Calculated properties

SnGeSi₂O₈ (space group #1) | GGA-PBE | alloy formation enthalpy from the P21 parent compounds SnSiO₄ and GeSiO₄: -1.077 meV per atom